Simulation summary

compound, space group, theory, result, expt.
Sr2MgPd4Bi3 intermetallic, P-4m2, r2SCAN+rVV10, heat of formation -0.66 eV/atom, -
barium cobalt nitride (BaCoN3), C2/m, r2SCAN meta-GGA, "Pugh's ratio B/G 3.42; longitudinal elastic wave velocity (v_l) 3.77 km/s; shear wave velocity 1.73 km/s; average sound velocity 1.95 km/s; T_Debye 218 K; κ_L,min 0.57 W/mK", -
Mg3Au6In, P21/m, r2SCAN meta-GGA, average Bader volume per Mg atom 5.7 Å³; average Bader volume per Au atom 24.2 Å³; average Bader volume per In atom 17.2 Å³, -
Pd5Cu2Au5 intermetallic, C2/m, r2SCAN meta-GGA, average Bader volume per Pd atom 15.2 Å³; average Bader volume per Cu atom 11.3 Å³; average Bader volume per Au atom 17.4 Å³, -
potassium lithium selenide (K3LiSe2), Ibam, r2SCAN+rVV10 shifted to the HSE06 gap, n_a(589 nm) 2.04; n_b(589 nm) 2.00; refractive index along the c axis at 589 nm 1.99, -
sodium manganese pyrophosphate, P-1, HSE06 hybrid DFT, max abs(m) in Mn atomic spheres 4.26 μB, -
Ti3AsTe3, P63/m, r2SCAN+rVV10, electronic density of states at the Fermi level N(E_F) 0.41 per eV per atom, -
C7H12O6, P21, r2SCAN+rVV10 shifted to the HSE06 gap, "energy at which direct absorption first reaches 1 per micrometre 5.90 eV; calculated blueshift of the absorption onset from the bandgap 0.12 eV; energy at which direct absorption first reaches 10 per micrometre 7.68 eV; direct-transition absorption coefficient α(589 nm) 0.00 per μm; ideal solar cell efficiency η (thickness L = 0.5 μm, direct absorption) 0.0 %", -
potassium cadmium antimonide (K2CdSb2), C2/m, HSE06 hybrid DFT, calculated VBM–CBM gap 0.00 eV, -
EuPdSb, Pnma, r2SCAN meta-GGA, average Bader volume per Eu atom 20.0 Å³; average Bader volume per Pd atom 23.0 Å³; average Bader volume per Sb atom 28.4 Å³, -
gold tin telluride (Au2SnTe), P21/m, r2SCAN+rVV10, ħω_p 4.68 eV; Fermi-surface rms average of v_F 8.71 ×10⁵ m/s; bulk resistivity × electron mean free path 21.0 ×10⁻¹⁶ Ω m²; smallest principal plasma frequency 1.63 eV; largest intraband plasma frequency 6.17 eV; resistivity–mean free path product along the best axis 12.6 ×10⁻¹⁶ Ω m², -
barium copper germanide (BaCu2Ge2), I4/mmm, r2SCAN meta-GGA, shortest Cu–Ge bond length 2.50 angstrom; shortest Ba–Ge bond length 3.40 angstrom, -
scandium iron gallium carbide (ScFe2Ga2C), P4/mmm, r2SCAN meta-GGA, spectral reflectance R(λ) at 450 nm 45 %; spectral reflectance R(λ) at 550 nm 42 %; spectral reflectance R(λ) at 633 nm 45 %; spectral reflectance R(λ) at 650 nm 46 %, -
Y2Zn12Ga5 intermetallic, R-3m, r2SCAN meta-GGA, "Y 4d electron count per atom (filled states) 2.8; yttrium 4d band centre (filled states only, Fermi level at zero) -2.63 eV; Zn 3d electron count per atom (filled states) 10; zinc 3d band centre (filled states only, Fermi level at zero) -8.14 eV; Ga 4s electron count per atom (filled states) 1.3; gallium 4s band centre (filled states only, Fermi level at zero) -7.07 eV", -
Cs4Pa3O10, I4/mmm, r2SCAN meta-GGA, calculated VBM–CBM gap 0.00 eV, -
TaNb2Ge, I-4, r2SCAN meta-GGA, volume per atom 17.4 Å³/atom, -
strontium lithium nitridoaluminate, P-1, r2SCAN meta-GGA, m_e* (26° from a*) 0.45 m_0; effective mass m_n* for electrons 8° away from [011] 0.70 m_0; effective mass m_n* for electrons 14° away from [1−11] 0.74 m_0, -
Nb12Zn3Al intermetallic, Pmmm, r2SCAN meta-GGA, Re(ε) at 633 nm -6.6; Im(ε) at 633 nm 26, -
CeNiZn2, Cmcm, r2SCAN meta-GGA, heat of formation -0.40 eV/atom, -
Ba2MnS3, Cmcm, r2SCAN+rVV10, Mn-site V_zz -2.94 ×10²¹ V/m²; EFG asymmetry parameter η at the Mn site 0.27; abs(C_Q) for Mn 23.5 MHz; highest ν_NQR(Mn) 6.94 MHz, -
MgNi4Au, F-43m, r2SCAN meta-GGA, average net Bader charge per Mg atom 1.64 e; average net Bader charge per Ni atom -0.23 e; average net Bader charge per Au atom -0.74 e, -
Sb2S3, P21/m, r2SCAN+rVV10, theoretical density 4.48 g/cm³, Sb2S3 (Pnma): density = 4.6 g/cm³ (293 K)
defect chalcopyrite zinc aluminum telluride, -, r2SCAN+rVV10, "Pugh's ratio B/G 1.65; longitudinal elastic wave velocity (v_l) 3.70 km/s; shear wave velocity 2.15 km/s; average sound velocity 2.38 km/s; T_Debye 227 K; κ_L,min 0.46 W/mK", -
Gd2Sc2Ge2C, I4/mmm, r2SCAN meta-GGA, average Bader volume per Gd atom 19.7 Å³; average Bader volume per Sc atom 10.7 Å³; average Bader volume per Ge atom 35.5 Å³; average Bader volume per C atom 16.0 Å³, -